DFT results

Within ωB97M-V//ωB97X-D3(BJ), the dissociation of C2F3Cl⁻ into CF2CCl and F⁻ in the gas phase (parent molecule: chlorotrifluoroethylene) (remark: not checked against measurements) is found to have an energy of dissociation at 0 K of 1.98 eV.
the gas-phase dissociation WO2(OMe)⁻ → WO2 + OCH3⁻ was studied in ωB97M-V//ωB97X-D3(BJ) (remark: not checked against measurements; spin-contaminated), where its energy of dissociation at 0 K equals 5.49 eV.